Computed values

r2SCAN+D3(BJ) gives hexagonal ZnTe (zinc telluride) (P6_3mc, #186) (initial space group P63mc, form 2) (remark: doubtful: it includes the strain energy of another functional's geometry) an energy relative to the P63mc (form 1) structure of 0.570 meV/atom. HSE06 gives hexagonal ZnSe (zinc selenide) (P6_3/mmc, #194) (remark: doubtful: it includes the strain energy of another functional's geometry) an energy relative to the P63mc (form 1) structure of 332.0 meV/atom.